## Si-terminated HfSi(210) slab with CH3Br adsorbed (bulk axes b < c < a)
rev-vdW-DF2 results
shortest adsorbate-to-substrate Br–Hf bond distance: 2.78 Å
C–H bond length in the adsorbate: 1.09 Å
C–Br bond length in the adsorbate: 2.00 Å